First-principles data

At the r2SCAN, for the best-conducting or the mean polarisation level, Pd5SnTe2 (I4/mmm) (remark: above a zero of ε1 at 0.57 eV that is too damped to count) shows an energy of the first plasmon for the polarisation of highest conductivity or averaged over polarisations of 14.05 eV.
At the r2SCAN+rVV10, for the best-conducting or the mean polarisation level, BaPd3Sb2 (C2/m) (remark: above a zero of ε1 at 2.62 eV that is too damped to count) shows an energy of the first plasmon for the polarisation of highest conductivity or averaged over polarisations of 11.86 eV.
At the r2SCAN, for the best-conducting or the mean polarisation level, Ti3SiN2 (P63/mmc) (remark: above a zero of ε1 at 0.37 eV that is too damped to count) shows an energy of the first plasmon for the polarisation of highest conductivity or averaged over polarisations of 16.01 eV.
According to r2SCAN+rVV10, for the best-conducting or the mean polarisation, Cu8As (I4/mmm) has an energy of the first plasmon for the polarisation of highest conductivity or averaged over polarisations of 13.72 eV.
At the r2SCAN, for the best-conducting or the mean polarisation level, Heusler Ni2MnGe (Fm-3m) (remark: above a zero of ε1 at 1.65 eV that is too damped to count) shows an energy of the first plasmon for the polarisation of highest conductivity or averaged over polarisations of 16.29 eV.
According to r2SCAN, for the best-conducting or the mean polarisation, Zr4TiN5 (R-3m) has an energy of the first plasmon for the polarisation of highest conductivity or averaged over polarisations of 3.15 eV.
According to r2SCAN, for the best-conducting or the mean polarisation, Zr2N (P42/mnm) (remark: above a zero of ε1 at 1.70 eV that is too damped to count) has an energy of the first plasmon for the polarisation of highest conductivity or averaged over polarisations of 14.61 eV.
At the r2SCAN, for the best-conducting or the mean polarisation level, tetragonal Ruddlesden–Popper La4310 (remark: above a zero of ε1 at 1.02 eV that is too damped to count) shows an energy of the first plasmon for the polarisation of highest conductivity or averaged over polarisations of 11.87 eV.
According to r2SCAN, for the best-conducting or the mean polarisation, body-centered cubic niobium metal (remark: above a zero of ε1 at 2.15 eV that is too damped to count) has an energy of the first plasmon for the polarisation of highest conductivity or averaged over polarisations of 10.65 eV.
According to PBEsol, for the best-conducting or the mean polarisation, Ca4InO5 (I4/m) (wavelength: 633, thickness: 10) has an energy of the first plasmon for the polarisation of highest conductivity or averaged over polarisations of 1.69 eV and a photon energy at which the imaginary part of the interband dielectric function reaches 1 (highest-conductivity polarization or polarization average) of 3.35 eV.
According to r2SCAN, for the best-conducting or the mean polarisation, ScHf6N (C2/c) (remark: above a zero of ε1 at 0.69 eV that is too damped to count) has an energy of the first plasmon for the polarisation of highest conductivity or averaged over polarisations of 16.11 eV.
At the r2SCAN, for the best-conducting or the mean polarisation level, YFe5Ga7 (Imm2) (remark: above a zero of ε1 at 0.93 eV that is too damped to count) shows an energy of the first plasmon for the polarisation of highest conductivity or averaged over polarisations of 15.20 eV.
According to r2SCAN+rVV10, for the best-conducting or the mean polarisation, Ta8Ir (I4/mmm) (remark: above a zero of ε1 at 3.15 eV that is too damped to count) has an energy of the first plasmon for the polarisation of highest conductivity or averaged over polarisations of 22.61 eV.
According to r2SCAN, for the best-conducting or the mean polarisation, Ti6Re5Sn (Immm) (remark: above a zero of ε1 at 0.99 eV that is too damped to count) has an energy of the first plasmon for the polarisation of highest conductivity or averaged over polarisations of 15.40 eV.
According to r2SCAN, for the best-conducting or the mean polarisation, PrRu2Al10 (Cmcm) (remark: above a zero of ε1 at 0.32 eV that is too damped to count) has an energy of the first plasmon for the polarisation of highest conductivity or averaged over polarisations of 16.80 eV.
At the r2SCAN, for the best-conducting or the mean polarisation level, ScRh6P4 (P-6) (remark: above a zero of ε1 at 0.91 eV that is too damped to count) shows an energy of the first plasmon for the polarisation of highest conductivity or averaged over polarisations of 21.69 eV.
According to r2SCAN, for the best-conducting or the mean polarisation, FeSiB (C2/m) (remark: above a zero of ε1 at 0.59 eV that is too damped to count) has an energy of the first plasmon for the polarisation of highest conductivity or averaged over polarisations of 23.15 eV.
At the r2SCAN, for the best-conducting or the mean polarisation level, Sc7Al3 (Cmmm) (wavelength: 800, thickness: 10) (remark: above a zero of ε1 at 0.76 eV that is too damped to count) shows an energy of the first plasmon for the polarisation of highest conductivity or averaged over polarisations of 13.64 eV.
At the r2SCAN, for the best-conducting or the mean polarisation level, Sc4BSe3 (Cmmm) (remark: above a zero of ε1 at 0.88 eV that is too damped to count) shows an energy of the first plasmon for the polarisation of highest conductivity or averaged over polarisations of 18.14 eV.
At the r2SCAN, for the best-conducting or the mean polarisation level, CaLaGe3 (Cmcm) (remark: above a zero of ε1 at 1.13 eV that is too damped to count) shows an energy of the first plasmon for the polarisation of highest conductivity or averaged over polarisations of 13.60 eV.
According to r2SCAN, for the best-conducting or the mean polarisation, Sr3Ru2O7 (I4/mmm) has an energy of the first plasmon for the polarisation of highest conductivity or averaged over polarisations of 1.48 eV.
According to r2SCAN, for the best-conducting or the mean polarisation, NdAu6Si2 (P4/mmm) (remark: above a zero of ε1 at 6.25 eV that is too damped to count) has an energy of the first plasmon for the polarisation of highest conductivity or averaged over polarisations of 12.12 eV.
At the r2SCAN+rVV10, for the best-conducting or the mean polarisation level, Bi2InTe4 (R-3m) (remark: above a zero of ε1 at 0.44 eV that is too damped to count) shows an energy of the first plasmon for the polarisation of highest conductivity or averaged over polarisations of 15.73 eV.
According to r2SCAN, for the best-conducting or the mean polarisation, Sr2CuGa (R3m) (remark: above a zero of ε1 at 3.66 eV that is too damped to count) has an energy of the first plasmon for the polarisation of highest conductivity or averaged over polarisations of 10.06 eV.